At the r2SCAN level, the point defect V<sub>O</sub><sup>0</sup> in Ag<sub>2</sub>ZnSiO<sub>4</sub> (space group Pc) shows a ΔM<sub>tot</sub> per vacancy of 0.00 μ_B.
At the r2SCAN level, CuSiB6 (space group Cmce) shows a formation enthalpy of 0.03 eV atom⁻¹.
According to the study of doping limits (r2SCAN, against HSE06's band edges), Al2C (space group P63/mmc) has an n-type doping limit below the conduction band minimum of -1.23 eV, a p-type doping limit relative to the valence band maximum of -0.18 eV and a lower of the n-type and p-type doping limits of -1.23 eV.
At the r2SCAN level, ErNi2B2 (space group C2/c) shows a bulk modulus K of 178 GPa.
According to r2SCAN, CsBa<sub>2</sub>La<sub>4</sub>Al<sub>3</sub>Ti<sub>2</sub>Ta<sub>2</sub>O<sub>22</sub> (space group P4/mmm) has a crystal density of 6.56 g/cc and a cohesive energy of 6.74 eV atom⁻¹.
At the r2SCAN level, Zr<sub>10</sub>ON<sub>10</sub> (space group P1) shows a volume of 12.4 A^3/atom.
According to r2SCAN, Ni<sub>2</sub>Pd<sub>6</sub>CuAu<sub>3</sub>Al<sub>6</sub> (space group Amm2) has a volume of 14.2 A^3/atom.
At the r2SCAN level, Cu<sub>2</sub>Au<sub>13</sub> (space group P-1) shows a total magnetic moment per atom of 0.00 μ_B/atom.
At the r2SCAN+U level, β-MnTe<sub>2</sub>O<sub>5</sub> shows a total magnetic moment per atom of 0.00 μ_B/atom.
According to r2SCAN, the point defect C<sub>i</sub> in YNi<sub>4</sub>Sn (space group F-43m) has a binding energy for single-C insertion of -0.72 eV, a ΔV on adding one C atom of 14.8 Å3 and a M<sub>tot</sub>(host cell + one C atom) − M<sub>tot</sub>(host cell) of 2.04 μ_B.
According to a learned potential, on a structure that the potential relaxed and DFT didn't, ScNb<sub>28</sub>Sb<sub>4</sub>Se<sub>4</sub> (space group P-42m) has a MLIP-relaxed volume (no DFT relaxation) of 19.53 A^3/atom, an E<sub>f</sub> (MLIP energy and geometry, not DFT-relaxed) of -0.271 eV atom⁻¹ and a MLIP energy above competing phases (MLIP-relaxed structure, no DFT relaxation) of 151 meV atom⁻¹.
At the HSE06 level, Na<sub>5</sub>WSbSe<sub>2</sub>S<sub>6</sub> (space group P2) shows a calculated E<sub>g</sub> of 2.51 eV.
According to the study of doping limits (r2SCAN, against HSE06's band edges), Ca<sub>2</sub>Mo<sub>3</sub>O<sub>8</sub> (space group P6<sub>3</sub>mc) has a p-type doping limit relative to the valence band maximum of 0.70 eV and an n-type doping limit below the conduction band minimum of 0.25 eV.
At the r2SCAN level, MgScZr<sub>3</sub>CN<sub>4</sub> (space group Imm2) shows a volume of 11.9 A^3/atom.
According to vdW-DF3-opt2, massicot (PbO) has a vacuum potential step across an isolated monolayer of 0.00 eV.
According to r2SCAN+rVV10, Cu6TeS2 (space group Fd-3m) has a total magnetic moment per atom of 0.00 μ_B/atom.